At the r2SCAN level, an orthorhombic Rh<sub>3</sub>Si<sub>4</sub>(201) slab (space group Pnma, orthorhombic) shows a work function φ of 4.46 eV. According to r2SCAN, a V<sub>2</sub>GaN MAX phase(10-13) slab has a work function φ of 4.17 eV. According to r2SCAN+rVV10, A15 Ta<sub>3</sub>Au (space group Pm-3n, cubic) (remark: the magnetic order is undecided) has a maximum magnetic moment on an individual atom of 0.08 μB, a magnetisation μ<sub>0M</sub> of 0.07 T, an absolute DOS spin polarization at E<sub>F</sub> of 3 % and a FM stabilisation energy against the most favourable competing order of 1 meV per magnetic atom. According to PBEsol, wurtzite GaP (space group P63mc) has an enthalpy of formation of -0.40 eV/atom. In the lab, GaP (cubic, F-43m) shows a formation enthalpy of -0.529 eV/atom. According to r2SCAN, a cubic Mn<sub>6</sub>FeSnN<sub>2</sub>(111) slab (space group Fm-3m, cubic) has a surface formation energy of 1.49 J/m². According to r2SCAN+rVV10, monoclinic Sr<sub>2</sub>BiRuO<sub>6</sub> (space group C2/m, monoclinic) has a volume of 14.2 Å^3/atom. At the r2SCAN level, NiAs-type CoSb (space group P6<sub>3</sub>/mmc, hexagonal) shows a crystal density of 8.96 g cm⁻³, an energy relative to competing phases of 68 meV per atom and a DOS at E<sub>F</sub> of 0.49 per eV per atom. Measurements on it find a density of 8.72 g/cm³ (hexagonal). According to DD-RSH-CAM with spin-orbit coupling, tetragonal MgGa<sub>2</sub>GeN<sub>4</sub> (space group I-42m, tetragonal) has a calculated E<sub>g</sub> of 3.94 eV.